DFT results

Q: What does r2SCAN give for InAg3Ga4S8 [P4/m] (remark: doubtful: the cell and its end members may not have kept one structure)?
A: The mixing enthalpy with respect to I4/mcm InGaS2 and I4/mcm AgGaS2 is 25.9 meV atom⁻¹.

Task: estimate the HSE06 result for Cs3RbSr4Sb4 [I4mm].
Answer: theoretical band gap 1.80 eV

Task: estimate the r2SCAN result for Pb3Sn2Se2Te3 [C2/m].
Answer: smallest interatomic separation 3.011 angstrom

Q: What does N12 give for a silicon atom occupying an arsenic lattice site (next to 1 As and 3 Pd) in IrPd3As8 [R-3] (1 of 16 replaced)?
A: The DOS within ~0.4 eV of EF is 0.351 states/eV per atom.

Q: What does SevenNet-0 (machine-learned potential) give for Ti2VPd8 [C2/m] (remark: doubtful: it relaxed to a cell whose proportions differ from the given one's by over 8%)?
A: The bulk elastic modulus is 160 GPa.

Task: estimate the r2SCAN result for Bi substituting for Pd in Pd3In [Pm-3m] (1 in 24).
Answer: substitution energy -0.11 eV

Q: What does HSE06 give for a neutral palladium vacancy in Pd2InO4 [I41/a] (supercell of 28 atoms)?
A: The DOS within ~0.4 eV of EF is 0.307 states/eV per atom.

Task: estimate the HSE06 result for a cadmium atom occupying a titanium lattice site (10-fold site) in Ti3Cu4 [I4/mmm] (1 of 15 replaced) (remark: doubtful: it includes the strain energy of another functional's geometry).
Answer: substitution energy 0.94 eV